Calculated properties

Crystal  Symmetry  System  Functional  Electron effective mass [electron masses]
Rb3TcO4  I-42m  [100] axis strained by +2%, remaining dimensions unchanged  PBEsol  1.49